Computed values

rhombohedral Pd<sub>4</sub>Ag (R-3m, rhombohedral), (10-11) surface plane, 7.1 Å film; r2SCAN; mean distance to the nearest neighbour: 2.706 Å; distance between the film's outermost nuclei: 6.389 Å; shortest distance between two atoms: 2.673 Å